First-principles data

InTeS (P2_1/c) was studied in AMSET without the carriers' screening of phonons (r²SCAN's bands fitted to HSE06's, with spin-orbit coupling), where its Fröhlich scattering fraction for electrons in the impurity-free crystal at 900 K equals 94 %, its AMSET peak σS² along the most favourable axis divided by σS² along the least favourable axis at equal n-type doping and 900 K equals 1.9, its n-type PF_max at 900 K (AMSET, best axis) equals 13.2 μW/(cm K²), its n-type electrical conductivity from AMSET at a carrier density of 10¹⁹ cm⁻³ and T = 900 K equals 47 S/cm and its AMSET-calculated mobility at 900 K for an electron concentration of 10¹⁹ cm⁻³ equals 19 cm2/V·s.
Y3GaS6 (Cmc2_1) was studied in AMSET without the carriers' screening of phonons (r²SCAN's bands fitted to HSE06's, with spin-orbit coupling), where its Fröhlich scattering fraction for electrons in the impurity-free crystal at 900 K equals 97 %, its AMSET peak σS² along the most favourable axis divided by σS² along the least favourable axis at equal n-type doping and 900 K equals 2.9, its n-type PF_max at 900 K (AMSET, best axis) equals 10.7 μW/(cm K²), its n-type electrical conductivity from AMSET at a carrier density of 10¹⁹ cm⁻³ and T = 900 K equals 5 S/cm and its AMSET-calculated mobility at 900 K for an electron concentration of 10¹⁹ cm⁻³ equals 3 cm2/V·s.